First-principles data

Q: What does r²SCAN give for N_O near the a-HfO2/a-In2O3 interface (5.5 Å into the a-In2O3 from interface 1) (remark: one site in one model; one charge is only metastable; includes a wider rearrangement of the stack; an unsure charge correction; the same calculation in HSE06 missed its lab check)?
A: The transition level above valence band of amorphous In2O3 (+5/+4) is 2.71 eV.